Calculated properties

Crystal	Space group	System	Method	Remark	Result
SrY2F8	C2/m	uniaxially strained by -0.5% along [001]	rev-vdW-DF2	-	energy difference ΔE with respect to the unstrained lattice 0.138 meV/atom; uniaxial stress σ (positive in tension) -0.676 GPa
TiCo2In	Fm-3m	-	r2SCAN	doubtful	formation energy per atom -0.3 eV atom⁻¹
TaNbSSe3	P3m1	-	HSE12s	-	average DOS within approximately ±0.2 eV of the Fermi level 0.732 states/eV per atom
Sn2SiGeSe6	P2_1	-	r2SCAN+rVV10	-	calculated density 4.938 g cm⁻³; average nearest-neighbour interatomic distance 2.396 Å; lattice constant a 7.167 Å; lattice constant b 10.50 Å; lattice constant c 7.520 Å; β (conventional cell) 105.1 °
Rb2Li2GeO4	C2/m	-	PBEsol	-	formation energy per atom -1.7 eV atom⁻¹
SrMgRh2Ge2	P-3m1	-	PET-OMat-S (machine-learned potential)	-	G_VRH 43.21 GPa; aggregate Young's modulus Y (VRH) 108.7 GPa; elastic tensor component C11 167.1 GPa; elastic tensor component C12 62.29 GPa; elastic tensor component C13 32.85 GPa; elastic tensor component C33 107.2 GPa
Sr3In2As4	C2/m	-	r2SCAN	-	volume per atom 30 Å^3/atom
Cd3Zn2Se4Te	Cm	at 4 GPa	HISS	-	calculated lowest direct bandgap 2.097 eV
Co8N	Fm-3m	-	HSE06	-	calculated band-gap energy 0.0 eV
AuGeAs	R3m	-	OFR2	-	volume per atom 24 Å^3/atom
cubic indium(III) nitride	-	+1.6% biaxial (001) strain at constant perpendicular cell length	vdW-DF2	-	energy difference ΔE with respect to the unstrained lattice 5.466 meV/atom; mean in-plane stress σ_∥ (positive = tensile) 3.252 GPa
Al2In2AsBi3	Pmm2	-	PBEsol	-	volume per atom 32 Å^3/atom
Ti4Mo	C2/m	-	SOGGA	-	calculated band-gap energy 0.0 eV
Sr3Sc2O6	I4/mmm	ε_biax = -2.4% in the (001) plane	r2SCAN	doubtful: two programs disagree under PBEsol	energy difference ΔE with respect to the unstrained lattice 13.65 meV/atom
GaAlN2	I-42d	-	PET-OMat-S+D3(BJ) (machine-learned potential)	-	volume per atom 11 Å^3/atom
MgZnSeS	Pna21	-	r2SCAN	-	highest zone-center phonon frequency of the computed cell 352.3 1/cm; alloy formation enthalpy from the Pna21 parent compounds MgZnS2 and MgZnSe2 0.738 meV/atom
CsSrSb2As2	Pm	-	HSE06	doubtful: it includes the strain energy of another functional's geometry	formation energy per atom -0.5 eV atom⁻¹
Y3NbO7	Cmcm	-	HSE06	doubtful	effective mass of electrons 1.66 m0
LaHfAs2	R-3m	-	rev-vdW-DF2	-	formation energy per atom -1.3 eV atom⁻¹
Ba2Al3Sn	Pmm2	-	PET-OMat-S (machine-learned potential)	without LO-TO splitting	highest phonon wavenumber at q = 0 (without LO–TO splitting) 349 1/cm
GaIn2P3	Imm2	-	PBEsol	-	G_VRH 37.63 GPa; aggregate Young's modulus Y (VRH) 96.07 GPa; VRH Poisson's ratio 0.277; Vickers hardness (empirical model) 5.683 GPa; longitudinal sound velocity v_l (polycrystalline) 5.136 km/s
TiTaAgAl	Pmmm	on the lattice of TiTaRuAl	HSE06	-	calculated band-gap energy 0.0 eV
Li2RbPS4	I-42m	-	PBEsol	-	static dielectric constant κ 7
MgThBr6	C2/m	-	r2SCAN+D3(BJ)	-	lowest q = 0 optical phonon frequency ν_opt (minus sign if imaginary) 39.61 1/cm
LuAuO2	P6_3/mmc	lattice fixed to that of ScAuO2	HSE06	-	⟨d⟩ from the Lu site to its 6 NNs 2.148 Å
Cd6SSe2Te3	Pm	-	r2SCAN	-	⟨d⟩ from the Cd site to its 4 NNs 2.732 Å
Pb4ZnS4Te	Imm2	-	PET-MAD-S 1.6 (machine-learned potential)	without LO-TO splitting	highest phonon wavenumber at q = 0 (without LO–TO splitting) 268 1/cm
CsGeFBr2	P21/m	-	WC	-	formation energy per atom -1.6 eV atom⁻¹
Fr2LuAgI3Br3	Fmm2	-	r2SCAN	-	effective mass of electrons 0.27 m0
Ca2ZnO3	C2/m	-	rigid-ion Morse (force field)	-	G_VRH 62.71 GPa; aggregate Young's modulus Y (VRH) 161.8 GPa; VRH Poisson's ratio 0.290; longitudinal sound velocity v_l (polycrystalline) 6.932 km/s; S-wave velocity of the polycrystalline material 3.767 km/s; Debye characteristic temperature from elastic data 544.7 K
NaLiCdO2	P3m1	ε_biax = -3% in the (11-20) plane	AM05	-	volume per atom 12 Å^3/atom
Zr7Mo	P4/mmm	-	PET-OMat-S (machine-learned potential)	-	lowest q = 0 optical phonon frequency ν_opt (minus sign if imaginary) -45.89 1/cm